| crystal | symmetry | system | theory | remark | result |
|---|---|---|---|---|---|
| wz-AlN with a cation-site Gd concentration of 8.33% | - | 0 GPa, Al44Gd4N48 quasirandom supercell, single configuration | r²SCAN | the same calculation in r2SCAN+rVV10 missed its lab check | ion-clamped dielectric constant perpendicular to c 4.51; high-frequency dielectric constant parallel to the c axis 4.67 |
| the reactant complex of the gas-phase ligand exchange Ru(C2H5)Cp(CO)2 + AlCl3 → RuCpCl(CO)2 + Al(C2H5)Cl2 | - | singlet | r2SCAN-D4//ωB97X-D3(BJ) | not checked against measurements | relative enthalpy at 298 K (vs. separated reactants) -68.9 kJ/mol |
| CoOF → CoO + F (gas phase) | - | - | r2SCAN-D4//ωB97X-D3(BJ) | not checked against measurements | bond dissociation energy at 0 K 5.20 eV |
| product complex of the gas-phase ligand exchange Ti(N(CH3)2)3Cp + AlH3 → TiH(N(CH3)2)2Cp + AlH2(N(CH3)2) | - | spin multiplicity 1 | ωB97X-D3(BJ) | - | Ti-N internuclear distance for the bond broken in going from reactants to products 2.26 Å; titanium-nitrogen bond order from Mayer analysis for the bond that the reaction breaks 0.43; Al-H internuclear distance for the bond broken in going from reactants to products 3.95 Å; aluminum-hydrogen bond order from Mayer analysis for the bond that the reaction breaks 0.00; Ti–H distance (bond formed in the reaction) 1.66 Å; Ti-H Mayer bond order (bond formed by the reaction) 0.90 |
| α-quartz SiO2(0001) slab with a geminal hydroxyl coverage of 9.7 OH/nm² | - | ordered monolayer of the aminosilane C14H16F17NSi (O-H* + R-SiMe2(NMe2) → O-SiMe2R* + HNMe2, R = 1H,1H,2H,2H-perfluorodecyl) | optB88-vdW on rev-vdW-DF2 geometries | this kind of calculation missed its lab check | molecular areal density of lowest energy per molecule (candidates 1.95, 2.44 and 3.25) 1.95 molecules/nm² |
| wz-AlN with a cation-site B concentration of 6.25% | - | 0 GPa, Al45B3N48 quasirandom supercell, single configuration | r²SCAN | the same calculation in r2SCAN+rVV10 missed its lab check | thickness coupling coefficient kt² 5.4 % |
| one Cd atom on free-standing graphene with a six-atom hole (one ring) whose 6 rim atoms are replaced by O | - | where it lands, in a periodic sheet of 66 atoms | r2SCAN+rVV10 | - | adatom-side work function 4.24 eV |
| amorphous indium gallium zinc oxide with an atomic ratio of In:Ga:Zn = 10:1:1 | - | O atom (neighbours In at 2.08 Å (which has 5 O), In at 2.14 Å (6 O), In at 2.25 Å (6 O)), pristine, quenched model 4, 1 eV broadening, energies calibrated against the measured ZnO peak | r2SCAN with a full core hole | such values missed their lab check; a learned potential made the glass | photon energy at which the O K-edge absorption cross section first reaches 0.25 Mb 530.59 eV; O K-edge XAS intensity-weighted average energy (IWAE, 528–548 eV) 538.29 eV; energy of the 1st of 2 peaks in the oxygen K-edge X-ray absorption spectrum 532.3 eV; energy of the 2nd of 2 peaks in the O K-edge XANES 538.6 eV |
| gas-phase EI fragmentation pathway AsOI2 + e⁻ → AsOI + I⁺ + 2e⁻ | - | - | B2GP-PLYP-D3(BJ)//ωB97X-D3(BJ) | not checked against measurements | thermodynamic threshold energy at 0 K 10.59 eV |
| Ba-doped m-Hf0.5Zr0.5O2 (P21/c), 3.12 cat% Ba, with 1.56% compensating O vacancies | - | in-plane cell vectors of the polar phase's (001) plane scaled by +3% biaxial strain, own orientation of lowest energy, one special quasi-random Zr16Hf15BaO63 cell | r2SCAN+rVV10 | - | effective coordination number around O 3.3; mean bond length of oxygen atoms 2.138 Å |
| W (110), bare | - | reaction MoOCl4 → MoOCl3* + Cl* at a full inhibitor layer of (dimethylamino)trimethylsilane (bound by SiMe3(NMe2) → SiC5H14N* + ½ H2; 2.0 per nm²), lateral cell area 1.48 nm², under 10 Pa of gas | transition-state theory on r2SCAN+rVV10 | not checked against measurements; other bonds change too; the inhibitors move aside, over an unknown barrier; the product can fall back, so it assumes a further step that takes 1 s; with estimated vibrations | log10 of the net rate per site in s⁻¹ at 250 °C, ignoring competing reactions 1.1; log10 of the net rate per site in s⁻¹ at 400 °C, ignoring competing reactions 0.9; log10 of the net rate per site in s⁻¹ at 550 °C, ignoring competing reactions 0.7 |
| gas-phase reaction NiCl2(AsH3) → NiCl2 + AsH3 | - | - | ωB97M(2)//PBE0-D3(BJ) | this method missed its lab check | bond-breaking enthalpy at 298 K 70.3 kJ/mol |
| scission of surface-bound SiF2CH3 into surface-bound CH3 and SiF2 on Ru(0001) | - | - | RPBE//rev-vdW-DF2 | - | reaction barrier measured from the adsorbed reactant 0.41 eV |
| amorphous InGaZnO4 | - | H atom (of a hydroxyl; nearest O at 0.974 and 2.27 Å; its O has In at 2.23 Å (which has 5 O), In at 2.28 Å (6 O), In at 2.52 Å (6 O)) at interstitial H (charge +1; as a hydroxyl; nearest metals In at 2.4 Å, In at 2.6 Å, Ga at 2.9 Å, In at 3.0 Å and Ga at 3.1 Å) | r²SCAN | such values missed their lab check, which had only other elements; a learned potential made the glass | electric quadrupole coupling constant C_Q of the ²H nucleus 0.277 MHz; electric-field-gradient (EFG) asymmetry η 0.08 |
| Ni(dmap)2 adsorbed on Al/Ni-terminated NiAl(110) | - | dmap: 1-dimethylamino-2-propoxide | optB88-vdW//rev-vdW-DF2 | the same calculation in rev-vdW-DF2 missed its lab check | chemisorption or physisorption energy (negative if bound) -2.34 eV; formation energy E_f with respect to solid nickel and gaseous CH4, H2O, NH3 and H2 7.22 eV |
| MgO | Fm-3m | Ce on Mg's site, charge +2, no free-carrier scattering, 1e20 defects/cm³ | HSE06 (partly with r2SCAN force constants) + T-matrix and Boltzmann transport | the same calculation in r2SCAN missed its lab check on dopants that give free carriers | ⟨τph-def⁻¹⟩ at 2 THz (mass difference only) 3.9 ns⁻¹; ⟨τph-def⁻¹⟩ at 3 THz (mass difference only) 71 ns⁻¹; ⟨τph-def⁻¹⟩ at 4 THz (mass difference only) 440 ns⁻¹; ⟨τph-def⁻¹⟩ at 6 THz (mass difference only) 58 ns⁻¹; ⟨τph-def⁻¹⟩ at 8 THz (mass difference only) 28 ns⁻¹; ⟨τph-def⁻¹⟩ at 12 THz (mass difference only) 22 ns⁻¹ |
| clean Si-Co-Si trilayer-terminated CoSi2(111) | - | surface Si atom (bonded to 3 Co and 3 Si, and to O of the adsorbate; 0.1 Å above the adsorbate-free surface's top heavy atom; one of 2 alike) beside intact adsorbed O2, at a coverage of 0.91/nm² | r2SCAN+rVV10 | at best metastable, as a reacted form is lower; a bond of the surface opens | smallest bonded Si–Co distance 2.19 Å; longest Si–Co bond 2.37 Å; min. Si-Si bond distance 2.42 Å; maximum bond distance r_max(Si–Si) 2.58 Å; Si–O bond length to the adsorbate 1.70 Å |
| gaseous MoO2Cl2(NHMe2)⁻ | - | doublet, anion of: dichloro(dimethylamine)dioxomolybdenum | ωB97X-D3(BJ) | - | vibrational zero-point energy 2.854 eV |
| wz-AlN with a cation-site La concentration of 16.7% | - | (0001) layer biaxially strained by +2%, one Al40La8N48 quasirandom cell, no configurational averaging | PBEsol | the same calculation in r2SCAN+rVV10 missed its lab check | thickness coupling coefficient kt² 8.0 % |
| the gas-phase dissociative ionization e⁻ + GaH2Cl → GaH2 + Cl⁺ + 2 e⁻ | - | - | ωB97M-V//ωB97X-D3(BJ) | not checked against measurements | thermodynamic threshold energy at 0 K 17.54 eV |
| diffusion of the Si vacancy along the coincidence interface of tetragonal MoSi2(110) with N-terminated wurtzite AlN(000-1) | - | 4:9 coincidence cell, rotation angle 0.1°, AlN strained by -2.8% and -3.1% | r²SCAN | this method missed its lab check; an idealized interface | E_seg relative to the same defect in bulk MoSi2 (negative = bound) -1.51 eV |
| Cl on S's site with added H near the interface of amorphous HfO2 on monolayer MoS2 | - | interface 1, 1.3 Å deep in the monolayer MoS2 | HISS | one site in one model; not checked against measurements | H binding energy at fixed charge state q = +1 (free-atom reference, positive = bound) 3.49 eV; binding energy (positive if bound) relative to a free H atom (Fermi level at the VBM of monolayer MoS2) 4.90 eV; binding energy (positive if bound) relative to a free H atom (Fermi level at mid-gap of monolayer MoS2) 3.83 eV |
| V2N | P-31m | Cu migration by the vacancy mechanism, on V's site, paired with a vacancy of V | RPBE on r2SCAN geometries | not checked against measurements | impurity–vacancy binding energy (positive if attractive) 0.29 eV |
| amorphous In-Ga-O with In:Ga = 1:2 | - | H atom (neighbours Ga at 1.63 Å (which has 3 O), In at 2.06 Å (5 O); nearest O at 2.64 and 2.65 Å) at an O vacancy holding one H (charge 0; as H on metal; the missing O was bonded to 2 In and 1 Ga; nearest metals Ga at 1.8 Å, In at 2.2 Å, In at 2.3 Å, Ga at 3.0 Å and Ga at 3.4 Å) | HSE06 on r2SCAN geometries | a learned potential made the glass; this form is never the stable one in HSE06 | Ns↑ − Ns↓ in the atom's PAW sphere 0.013 electrons |
| corundum (aluminum(III) oxide) | - | vacant aluminum site next to germanium replacing aluminum, charge 0, spin 1, about C1 symmetry, nucleus: O with 3 Al at 1.87 to 1.94 Å, with the most spin, mean of 2 alike | HSE06 | the ground state is unsure | isotropic hyperfine interaction with the oxygen-17 nucleus -25.9 MHz; electron–nuclear dipolar coupling constant T for ¹⁷O (A∥ = A_iso + 2T) -61.4 MHz; CQ(¹⁷O) -13.2 MHz; EFG asymmetry (Vxx − Vyy)/Vzz 0.22; integrated spin magnetization in the atom's Voronoi volume 0.791 electrons; Ns↑ − Ns↓ in the atom's PAW sphere 0.012 electrons |
| H-covered 4H-SiC(11-20) | - | reaction CH3(g) + H* → CH4(g) (abstraction by a radical) at a surface Si atom, 1.07 nm² supercell | ωB97M-V//r2SCAN+rVV10 | r2SCAN+rVV10 missed its lab check on barriers | activation energy with respect to the adsorbed reactant 0.35 eV; transition state energy with respect to the isolated reactants 0.19 eV; barrier for the back reaction of the adsorbed products 1.05 eV; overall energy barrier including desorption (largest rise from any state to a later one) 0.35 eV |
| thermal ALD of CoSi on Co/Si-terminated CoSi(100) from CoH(PF3)4, then SiH3N(CH3)2 | - | doses: 10 Pa for 2 s then 100 Pa for 10 s, with 5 s purges | a mean-field microkinetic model on RPBE//rev-vdW-DF2 (worse than guessing on published processes) | this model missed its lab check; growth from the precursor alone may be false; saturation is unsure, as dense layers rebuild the surface; no growth of CoSi; that may be false, as this functional puts deposition too far uphill | net Co GPC at 200 °C 0.00 atoms/nm²; net Si GPC at 200 °C 0.00 atoms/nm²; net Co GPC at 400 °C 0.00 atoms/nm²; net Si GPC at 400 °C 0.00 atoms/nm² |
| a regular Hf-O bond near the interface of monoclinic HfO2(001) on amorphous SiO2 | - | 0.3 Å into the monoclinic HfO2 from interface 1, total charge 0, reaction: Hf-O + HF → Hf-F + H-O | r2SCAN+rVV10 | one path at one site in one model; the bonds that change differ from those named; not checked against measurements | EIS − E(site⁰) − E(HF, gas) -0.58 eV; ETS relative to neutral site + HF(g) -0.33 eV; FS energy referenced to the separated reactants, neutral site and gas-phase HF -0.70 eV |
| an isolated pair of neutral B and Tc atoms | - | lowest electronic state found, relative to the separate atoms | scalar-relativistic Hartree-Fock | not checked against measurements | pair potential V(r) at r = 1.5 Å 1.406 eV |
| gaseous Zr(MeCp)2Me | - | name: methylbis(methylcyclopentadienyl)zirconium | PBE0-D3(BJ)//ωB97X-D3(BJ) | not checked against measurements; a ground state's spin is unsure | AEA 0.16 eV; VDE (anion) 0.22 eV |
| 2H-WSe2 | P63/mmc | Pb on W's site | r2SCAN+rVV10 with HSE06 band edges | - | lowest stable charge state -2 e |
| single-atom Ni on a suspended graphene monolayer with a 21.8° misorientation tilt grain boundary built from pentagons and heptagons | - | - | r2SCAN+rVV10 | not checked against measurements | ΔE‡ for passage through the sheet, relative to the landing site 3.79 eV |